GGA-PBEsol predicts that a neutral Se vacancy in In5CuS4Se4 (P-42m, no. 111) (28-atom cell, from the pure elements) has a formation energy of 1.64 eV.
OFR2 predicts that a neutral Ta vacancy (site 1 of 2) in VTa4HfC4 (R-3m, no. 166) (40-atom cell, from the pure elements) (remark: doubtful: it includes the strain energy of another functional's geometry) has a formation energy of 5.54 eV.
HSE predicts that a neutral Sr antisite on the Ca site in CaSr2SbBr3 (P4/mmm, no. 123) (28-atom cell, from the pure elements) (remark: doubtful: it includes the strain energy of another functional's geometry) has a formation energy of -0.27 eV.
MACE-MPA-0 (machine-learned potential) gives a neutral Nb vacancy (site 2 of 2) in ordered Ta0.5Nb0.5P (Pc, no. 7) (32-atom cell, from the pure elements) a formation energy of 3.08 eV.
PET-OMat-S (machine-learned potential) gives a neutral W-on-Ta antisite (site 3 of 3) in Ta5WMo6 (Immm) (24-atom cell, from the pure elements) a formation energy of 0.17 eV.
r2SCAN+SOC gives a neutral W antisite on the As site (next to 3 Mo and 1 P) in Mo3WP6As2 (Cm, no. 8) (36-atom cell, from the pure elements) (remark: doubtful: it includes the strain energy of another functional's geometry) a formation energy of 3.67 eV.
GGA-PBEsol predicts that a neutral P vacancy (site 6 of 6) in Al4GaInP6 (P3m1, no. 156) (36-atom cell, from the pure elements) has a formation energy of 3.68 eV.
WC gives a neutral Sb vacancy in GaGe2Sb (I-42d, no. 122) (32-atom cell, from the pure elements) (remark: doubtful: it includes the strain energy of another functional's geometry) a formation energy of 2.81 eV.
HSE06+D3(BJ) gives a neutral Sn vacancy (site 3 of 5) in Sn7CdO8 (Amm2, no. 38) (32-atom cell, from the pure elements) (remark: doubtful: it includes the strain energy of another functional's geometry) a formation energy of 2.60 eV.
HSE gives a neutral O vacancy (site 3 of 6) in TiZrGe4O12 (C2, no. 5) (36-atom cell, from the pure elements) a formation energy of 3.93 eV.
r2SCAN+D3(BJ) predicts that a neutral P self-interstitial in In4N3P (Pm, no. 6) (32-atom cell, from the pure elements) has a formation energy of 2.23 eV.
GGA-PBEsol gives a neutral P vacancy (site 1 of 3) in ordered GaP0.75As0.25 (P2221, no. 17) (32-atom cell, from the pure elements) a formation energy of 3.23 eV.
BEEF-vdW gives a neutral Zr antisite on the Co site in B2 CoZr (32-atom cell, Zr-rich) (remark: not the ground state; doubtful: it includes the strain energy of another functional's geometry) a formation energy of 1.40 eV.
HSE gives a neutral Ca antisite on the Rb site in Bi2MgCaRb2 (P-4m2, no. 115) (24-atom cell, from the pure elements) (remark: doubtful: it includes the strain energy of another functional's geometry) a formation energy of 0.76 eV.
BEEF-vdW predicts that a neutral Sc antisite on the Ga site in GaZnRh4Sc2 (P4/mmm, no. 123) (32-atom cell, from the pure elements) (remark: doubtful: it includes the strain energy of another functional's geometry) has a formation energy of 0.11 eV.
r²SCAN predicts that a neutral Se vacancy (site 2 of 2) in Cd6SSe2Te3 (Cm, no. 8) (36-atom cell, from the pure elements) has a formation energy of 2.91 eV.
TM predicts that a neutral Te self-interstitial in SbTeCl (P3m1, no. 156) (27-atom cell, from the pure elements) (remark: doubtful: it includes the strain energy of another functional's geometry) has a formation energy of 1.45 eV.
HSE predicts that a neutral Nb vacancy in VNbO4 (Pmma) (24-atom cell, from the pure elements) (remark: doubtful: it includes the strain energy of another functional's geometry) has a formation energy of 4.52 eV.
r2SCAN+rVV10 gives a neutral Cr antisite on the Zn site (3-fold site) in ZnCrSF5 (P1, no. 1) (32-atom cell, from the pure elements) (remark: doubtful: it includes the strain energy of another functional's geometry) a formation energy of -0.89 eV.
MACE-MPA-0 (machine-learned potential) predicts that a neutral Al vacancy in Al2In2NP3 (Pmm2, no. 25) (32-atom cell, from the pure elements) has a formation energy of 3.67 eV.
PET-MAD-S 1.6 (machine-learned potential) gives a neutral interstitial C atom in Ga4Pt6Sr (P-6m2, no. 187) (33-atom cell, from the pure elements) a formation energy of 2.97 eV.
r2SCAN+rVV10+SOC predicts that a neutral Ti vacancy in TiW2Mo4Al (R-3m) (32-atom cell, from the pure elements) has a formation energy of 4.15 eV.
r²SCAN gives a neutral Co vacancy (site 2 of 5) in Co5FeMn2B4 (Cm, no. 8) (36-atom cell, from the pure elements) (remark: doubtful) a formation energy of 2.04 eV.
OFR2 predicts that a neutral Nb vacancy (site 6 of 6) in ordered NbAs0.375P0.625 (Amm2, no. 38) (32-atom cell, from the pure elements) (remark: doubtful: it includes the strain energy of another functional's geometry) has a formation energy of 4.05 eV.